Calculated properties

Task: estimate the optB88-vdW//rev-vdW-DF2 result for the reaction Rh(C2H4)2(Cp)* → Rh(C2H4)2* + (Cp)* on Rh(211) precovered with 7.9 NH per nm² (1.78 nm² cell) (remark: the same calculation in rev-vdW-DF2 missed its lab check on clean surfaces' barriers).
Answer: activation barrier from the adsorbed reactant 1.09 eV